r2SCAN+rVV10 predicts that the reaction Ge-S + HCl → Ge-Cl + H-S of one molecule with one Ge-S bond in GeS2 glass (in the cleavage product of an individual 2.35 Å Ge–S bond chosen for a low-lying transition state, target Ge bearing 2 S, departing S shared by 2 Ge, bridging angle 83°) (remark: a learned potential made the glass; the attacked bond doesn't fully break) has a distance between the attacked Ge and the leaving S of 2.83 Å, a separation between the Ge under attack and the incoming molecule's Cl of 2.24 Å, a separation between the incoming molecule's Cl and the transferred H of 2.80 Å and a d(S_leaving–H_transferred) of 1.35 Å.